- Rb2SnBr6 in I4/m: DFT (LDA) E_form -1.60 eV/atom
- Ga₂Au₃Ba in P6/mmm, #191, using the BaPd₃Ga₂ cell parameters: MACE-MPA-0 (machine-learned potential) lowest zone-center optical phonon frequency (negative if imaginary) 39.35 cm^-1
- Cd₄MgS₂Se₃ in R3m, #160, uniaxial strain ∥ [0001]: -3%: DFT (r2SCAN) ΔE vs. the undeformed cell 4.835 meV/atom, uniaxial stress σ (positive in tension) -1.871 GPa
- rutile-type iridium oxide, uniaxial strain ∥ [100]: -1%: HISS DOS near E_F (about ±0.2 eV) 0.358 states/eV per atom, ΔE vs. the undeformed cell 0.435 meV/atom, uniaxial stress σ (positive in tension) -1.334 GPa
- Sc2RuPd in P4/mmm, on the lattice of Sc2RuNi: DFT-PBEsol ρ × λ parallel to the c axis 14.14 10⁻¹⁶ Ω m²
- Cd₅Mg₂STe₆ in R3m, #160, (0001) in-plane biaxial strain of +1.2%: DFT-PBEsol ΔE vs. the undeformed cell 2.023 meV/atom, mean in-plane stress σ_∥ (positive = tensile) 0.827 GPa
- Li₃P (lithium phosphide) in Pm3̄n, #223: hybrid DFT (HSE06) calculated E_g^dir 1.760 eV
- AgPd₃ in Pmm2, #25: DFT-PBEsol calculated band gap E_g 0.00 eV
- Sr₃BaBr₄I₄ in I4mm, #107: PET-OMat-S (machine-learned potential) max. Γ phonon freq. (computed cell) 140.8 cm^-1
- Sc₂Sr₂O₅ in C2/m, #12, external pressure of 2.5 GPa: DFT (r2SCAN) (remark: without LO-TO splitting) ω_max(Γ) 588 cm^-1
- AgNi₃N in Pm3̄m, #221, (001) in-plane biaxial strain of -3%: hybrid DFT (HSE06) (remark: without LO-TO splitting) ω_max(Γ) 705 cm^-1
- AlTa₂ in P6₃/mmc, #194: DFT-PBEsol (remark: without LO-TO splitting) ω_max(Γ) 358 cm^-1